DFT results

Ca2BiF [P21/c, no. 14] was studied in r2SCAN, where its electronic contribution to the dielectric constant from r2SCAN equals 7.70.
schafarzikite-type MgSb2O4 was studied in AMSET without the carriers' screening of phonons (r2SCAN's bands fitted to HSE06's, with spin-orbit coupling), where its polar optical phonon (POP) fraction of intrinsic electron scattering at 900 K equals 94 %, its thermoelectric power factor (PF) anisotropy ratio, best/worst axis, with electron doping optimised for the best axis (AMSET, T = 900 K) equals 10.9, its maximum n-type power factor along the best axis at 900 K (AMSET) equals 9.8 μW/(cm K²), its n-type electrical conductivity from AMSET at a carrier density of 10¹⁹ cm⁻³ and T = 900 K equals 3 S/cm and its μn from AMSET at 900 K and 10¹⁹ electrons/cm³ equals 2 cm²/Vs.